Calculated properties

[r2SCAN+rVV10] hexagonal Cs3Rh2Cl9 (P63/mmc, hexagonal): average volume per atom = 27.9 Å³/atom
[anisotropic Eliashberg theory in r2SCAN] cubic Tm4S3 (Pm-3m, cubic): Tc within anisotropic Migdal-Eliashberg theory at the r2SCAN level = 1.3 K
[r2SCAN] triclinic Hf7TiO16(10-1) (P1, triclinic): specific surface energy = 1.38 J m-2
[r2SCAN's bands fitted to HSE06's (with spin-orbit coupling)] stishovite (SiO2) (P42/mnm), temperature: 300, bands: hse06, carriers: electrons, doping: 19: E_CBM − E_VBM of the bands used (HSE06+SOC) = 7.66 eV